{"compound": "WSi2", "space_group": "Cccm, no. 66", "method": "Boltzmann transport at a constant relaxation time (r²SCAN's bands fitted to HSE06's, with spin-orbit coupling)", "Fermi surface complexity factor at 600 K for a hole concentration of 10²⁰ cm⁻³": 1.6}